Computed values

1. CaRuZn in C2/m, monoclinic, Mg(Ca) center, 1 in 12: HSE06 ΔE_sub -0.04 eV
2. ZrSnS₄ in P1, triclinic, Ga(Sn) center (site 1 of 2), 1 in 4: rVV10 ΔE_sub 0.47 eV
3. chalcopyrite zinc silicon diarsenide, Se(Zn) center, 1 in 10: HSE06 ΔE_sub 2.85 eV
4. Ba3Hf2ZrO9 in P-3m1, Nb substituting for Hf, 1 in 6: PBEsol ΔE_sub 2.82 eV
5. chalcostibite CuSbS2 in Pnma, C substituting for S (3-fold site), 1 in 16: HSE06 ΔE_sub 5.15 eV
6. MgZn₇S₅Te₃ in Cm, monoclinic, Al(Zn) center (site 4 of 7), 1 in 14: PBEsol ΔE_sub 0.81 eV
7. orthorhombic zinc silicon nitride, In(Zn) center, 1 in 8: vdW-DF-C09 (remark: doubtful: it includes the strain energy of another functional's geometry) ΔE_sub 3.09 eV
8. Sr₅In₃ in Fmmm, orthorhombic, Cd(In) center (site 1 of 3), 1 in 12: r2SCAN ΔE_sub 0.68 eV
9. gallium sesquisulfide (Ga₂S₃), Co(Ga) center (6-fold site) in a sheet, 1 in 16: r2SCAN+rVV10 ΔE_sub 0.79 eV
10. Ba₂BiSbO₆ in C2/m, monoclinic, Ge(Bi) center, 1 in 4: r2SCAN ΔE_sub 0.75 eV
11. CsCl-type ruthenium monoaluminide, Sc(Ru) center, 1 in 16: rVV10 (remark: doubtful: it includes the strain energy of another functional's geometry) ΔE_sub 0.31 eV
12. Hf₂CN in R3m, rhombohedral, Si(C) center, 1 in 7: HSE06 ΔE_sub 2.09 eV